DFT results

We ran optB88-vdW on P substituting for O (next to 1 Ir and 1 W) in IrWO5 (space group Pm) (1 in 20) and found that its average DOS within approximately ±0.4 eV of the Fermi level is 0.294 states/eV per atom.
We ran HSE12s on a thin film exposing the (110) face of TiPt2Al (thickness ≈ 8 Å) and found that its E_vac − E_F is 4.6 eV.
When La3YSb4 (space group Cmmm) is calculated with GGA-PBEsol, the average DOS within approximately ±0.4 eV of the Fermi level is 0.197 states/eV per atom.
We ran PET-MAD-S 1.6 (machine-learned potential) on La3AuGa3Ge2(10-10) surface (space group P-62m) (slab thickness = 18.9 Å) and found that its surface energy γ is 0.8 J/m².
We ran GGA-PBEsol on KGeCl3 (space group P-1) and found that its computed widest DOS gap near the Fermi level E_F is 3.351 eV and its computed gap between the highest occupied and lowest unoccupied levels is 3.351 eV.
When a neutral Y_Mg center in MgYHgTl (space group F-43m) (32-atom simulation cell) is calculated with r²SCAN, the average outward displacement of the defect's nearest neighbors is 0.020 Å and the maximum host-atom displacement is 0.093 Å.
We ran LDA on Bi12S23I (space group Cm) and found that its maximum atom-resolved spin moment is 0.307 μ_B.
We ran GW (G0W0@r2SCAN) on LiCu2TaSeS3 (space group Cm) and found that its computed electronic band gap is 2.9 eV.
We ran r²SCAN on a neutral Li_i center in ordered ScP0.5As0.5 (space group R-3m) (28-atom simulation cell) and found that its average DOS within approximately ±0.4 eV of the Fermi level is 0.139 states/eV per atom.
When RuRh2Ga3 (space group P-3m1) is calculated with rev-vdW-DF2, the average DOS within approximately ±0.4 eV of the Fermi level is 0.276 states/eV per atom.
We ran vdW-DF3-opt1 on beta-TiCu4 and found that its average DOS within approximately ±0.4 eV of the Fermi level is 0.423 states/eV per atom.
When a neutral Vac_As center (next to 6 Ir and 3 Zr) in ZrIrAs (space group P31m) (27-atom simulation cell) is calculated with PBEsol+SOC, the average DOS within approximately ±0.4 eV of the Fermi level is 0.503 states/eV per atom.
When a neutral P_Au center in SrAuP (space group I-4m2) (30-atom simulation cell) is calculated with HSE, the average DOS within approximately ±0.4 eV of the Fermi level is 0.147 states/eV per atom.
When ThS2(3 1 1) surface (space group Fm-3m) (slab thickness = 11.9 Å) is calculated with r²SCAN, the computed electronic band gap is 2.5 eV.
When Si substituting for Al (next to 8 Al and 4 Ti) in TiMoAl6 (space group P4/mmm) (1 in 24) is calculated with SCAN, the average DOS within approximately ±0.4 eV of the Fermi level is 0.319 states/eV per atom.
When a Pb_Na center in Na2Ti6O13 (space group C2/m) (1 of 4 replaced) is calculated with SevenNet-l3i5 (machine-learned potential), the ΔE_sub is 1.9 eV.
We ran r2SCAN+D3(BJ) on a sheet of TaMoReS6 (space group Cm) (2 layers) (remark: doubtful) and found that its CBM depth below vacuum is 4.6 eV.
We ran SCAN+rVV10 on Pt8Ge(0 0 1) surface (space group I4/mmm) (slab thickness = 5.9 Å) and found that its E_vac − E_F is 5.8 eV.
We ran GGA-PBEsol on Sc2ZrN2 (space group R-3m) and found that its lowest optical phonon frequency at Γ (imaginary shown as negative) is 157.9 cm-1.
When a neutral Vac_Rb center in ordered Rb0.4Na0.6Br (space group C2/m) (30-atom simulation cell) is calculated with PBEsol+D3(BJ), the net spin magnetic moment per cell is 0.984 μ_B and the maximum atom-resolved spin moment is 0.119 μ_B.
When a thin film exposing the (010) face of Hf2CuGe (roughly 8 angstroms thick, using the ordered phase's crystallographic axes, outermost copper atoms replaced by zinc) is calculated with GGA-PBEsol, the average DOS within approximately ±0.2 eV of the Fermi level is 0.855 states/eV per atom.
When a neutral O interstitial in Sn3PtS5Te3 (space group Cm) (24-atom cell, from the pure elements) is calculated with MACE-MPA-0 (machine-learned potential) (remark: doubtful: it includes the strain energy of another functional's geometry), the defect formation enthalpy ΔH_f is -1.2 eV.
When an Al_Si center (6-fold site) in Sn2GeSi3N8 (space group C2/m) (1 of 6 replaced) is calculated with DD-PBE0 (remark: doubtful: the moment doesn't fit the electron count, so bands are partly filled on this k-mesh), the computed widest DOS gap near the Fermi level E_F is 1.778 eV, the computed gap between the highest occupied and lowest unoccupied levels is 0.000 eV, the net spin magnetic moment per cell is 0.778 μ_B and the maximum atom-resolved spin moment is 0.121 μ_B.
When the (100) surface of YCoSn (space group Pnma) (10.8 Å film) is calculated with LDA, the E_vac − E_F is 4.5 eV.